First-principles data

Y2TbLi3S6 (C2/m, No. 12) was studied in r2SCAN shifted to the HSE06 gap (remark: 4f levels left out), where its E_onset (direct absorption, α = 1/μm) equals 3.89 eV, its computed E_onset − Eg equals 1.02 eV, its E_onset (direct absorption, α = 10/μm) equals 3.95 eV, its direct optical absorption coefficient α at λ = 589 nm equals 0.00 per μm and its ideal solar cell efficiency η (thickness L = 0.5 μm, direct absorption) equals 0.1 %. Within r2SCAN+rVV10 shifted to the HSE06 gap, BaRbAsS4 (P2_1/m, No. 11) is found to have an E_onset (direct absorption, α = 1/μm) of 3.06 eV, a computed E_onset − Eg of 0.15 eV, an E_onset (direct absorption, α = 10/μm) of 3.96 eV, a direct optical absorption coefficient α at λ = 589 nm of 0.00 per μm and an ideal solar cell efficiency η (thickness L = 0.5 μm, direct absorption) of 3.8 %.